Within DFT (PBEsol), MoV5 in #65 is found to have a near-Fermi-level density of states (DOS, window half-width ≈ 0.2 eV) of 1.402 states/eV per atom.
Within HSE06 hybrid DFT, a neutral Ga vacancy (site 4 of 6) in Ga6AlSb7 in P1 (28-atom cell, from the pure elements) (remark: doubtful: it includes the strain energy of another functional's geometry) is found to have an E_form of 3.02 eV.